{"compound": "intermetallic Nb6MoRu", "space_group": "No. 69", "method": "PET-OMat-S (machine-learned potential)", "average volume per atom [Å³/atom]": 17.4}
{"compound": "C6H12Se2", "space_group": "No. 2", "system": "at p = 2 GPa", "method": "r2SCAN+D3(BJ)-ATM", "average volume per atom [Å³/atom]": 9.1}
{"compound": "UCd", "space_group": "P4/mmm", "method": "GGA-PBEsol", "average volume per atom [Å³/atom]": 20.3}
{"compound": "Rb3TaSeTe3", "space_group": "Cm", "system": "Cm order with 53% unlike pairs", "method": "r²SCAN", "average volume per atom [Å³/atom]": 42.3}
{"compound": "lead iron fluoride PbFe2F6", "space_group": "No. 162", "method": "SevenNet-l3i5 (machine-learned potential)", "remark": "doubtful: it relaxed to a cell whose proportions differ from the given one's by over 8%", "average volume per atom [Å³/atom]": 15.6}
{"compound": "calcium vanadium chromium boride CaVCrB6", "space_group": "No. 44", "system": "(001) biaxial strain, ε = -0.8%", "method": "HSE12s", "average volume per atom [Å³/atom]": 9.1}
{"compound": "intermetallic VZnGa2", "space_group": "No. 119", "system": "uniaxial strain ε = +2.4% along [001]", "method": "r²SCAN", "average volume per atom [Å³/atom]": 14.5}
{"compound": "Ba2IrO6", "space_group": "Fm-3m", "system": "+1.5% biaxial strain in the (110) plane", "method": "GGA-PBEsol", "average volume per atom [Å³/atom]": 14.9}
{"compound": "intermetallic Sc4PdPt2Ga", "space_group": "No. 166", "method": "MACE-MPA-0 (machine-learned potential)", "average volume per atom [Å³/atom]": 18.2}
{"compound": "Hf3SSe3Te2", "space_group": "Cm", "system": "-0.75% uniaxial strain along [010]", "method": "rev-vdW-DF2", "average volume per atom [Å³/atom]": 26.2}
{"compound": "CaMnSb2", "space_group": "P4/nmm", "method": "PET-OMat-S (machine-learned potential)", "average volume per atom [Å³/atom]": 25.1}
{"compound": "calcium zinc oxide Ca2ZnO3", "space_group": "No. 164", "method": "LDA", "average volume per atom [Å³/atom]": 11.7}
{"compound": "Ti5Al2C3", "space_group": "R-3m", "system": "-2% biaxial strain in the (11-20) plane", "method": "SevenNet-l3i5 (machine-learned potential)", "average volume per atom [Å³/atom]": 12.9}
{"compound": "indium gallium antimonide In6GaSb7", "space_group": "No. 146", "method": "HSE", "average volume per atom [Å³/atom]": 34.1}
{"compound": "Fe2Rh3Pt2Ni", "space_group": "Amm2", "method": "GGA-PBEsol", "average volume per atom [Å³/atom]": 13.0}
{"compound": "uranium rhodium antimonide URhSb", "space_group": "No. 216", "method": "r²SCAN", "average volume per atom [Å³/atom]": 23.5}
{"compound": "In6MoO12", "space_group": "R-3", "method": "GGA-PBEsol", "average volume per atom [Å³/atom]": 12.3}
{"compound": "intermetallic Pd2Au3AgIn3", "space_group": "No. 189", "system": "at p = 10 GPa", "method": "r²SCAN", "average volume per atom [Å³/atom]": 17.0}
{"compound": "BiSe2", "space_group": "P-1", "system": "at 1 GPa", "method": "PET-OMat-S+D3(BJ) (machine-learned potential)", "average volume per atom [Å³/atom]": 27.2}
{"compound": "ordered Zr0.5Ti0.5Te2", "space_group": "No. 36", "system": "at p = 1.5 GPa", "method": "rev-vdW-DF2", "average volume per atom [Å³/atom]": 26.9}
{"compound": "indium gallium arsenide In6GaAs7", "space_group": "No. 146", "method": "HISS", "average volume per atom [Å³/atom]": 27.0}
{"compound": "CsRbLi2SSe", "space_group": "Amm2", "method": "GGA-PBEsol", "average volume per atom [Å³/atom]": 34.0}
{"compound": "LaTeO", "space_group": "No. 64", "system": "(001) biaxial strain, ε = +1.5%", "method": "GGA-PBEsol", "average volume per atom [Å³/atom]": 23.3}
{"compound": "Sr4As2ClBr", "space_group": "No. 2", "system": "P2/m ordered phase", "method": "GGA-PBEsol", "remark": "doubtful: it relaxed to a cell whose proportions differ from the given one's by over 8%", "average volume per atom [Å³/atom]": 31.2}
{"compound": "MAX-phase V2GaC", "system": "(0001) biaxial strain, ε = +2%", "method": "HSE", "average volume per atom [Å³/atom]": 11.9}
{"compound": "intermetallic YScZn6", "space_group": "No. 123", "method": "r²SCAN", "average volume per atom [Å³/atom]": 17.7}
{"compound": "Ca2AlNS2", "space_group": "Cmc21", "method": "HSE", "average volume per atom [Å³/atom]": 21.3}
{"compound": "Cd5S3Te2", "space_group": "Imm2", "system": "+1.5% biaxial strain in the (010) plane", "method": "GGA-PBEsol", "average volume per atom [Å³/atom]": 28.6}
{"compound": "Ti4AuC2As", "space_group": "No. 187", "method": "r²SCAN", "average volume per atom [Å³/atom]": 13.6}
{"compound": "Be2HgZnTeSe3", "space_group": "Cm", "system": "+1.6% biaxial strain in the (001) plane", "method": "PET-MAD-S 1.6 (machine-learned potential)", "average volume per atom [Å³/atom]": 23.3}
{"compound": "Ba2ZnAsBi", "space_group": "No. 36", "method": "r²SCAN", "average volume per atom [Å³/atom]": 34.9}
{"compound": "PtZr2S3Se3", "space_group": "No. 146", "method": "rev-vdW-DF2", "average volume per atom [Å³/atom]": 22.8}